[r²SCAN] YScZnAg [P4mm]: crystal density = 6.033 g/cm³, average nearest-neighbour interatomic distance = 2.951 angstrom, lattice parameter a = 3.476 angstrom, unit cell dimension c = 6.995 angstrom, average distance from the Zn site to its 13 nearest neighbors = 3.151 angstrom
[WC] AgCuHgSnS₄ [I4̄]: ΔH_f = -0.32 eV/atom